First-principles data

When δ-molybdenum mononitride (P6$_{3}$mc) is calculated with HSE06 hybrid DFT, the unit-cell edge length a is 5.692 Å and the lattice constant c is 5.601 Å. Measurements on MoN (P63mc) find a = 5.725, c = 5.608 Å (hexagonal, N superlattice).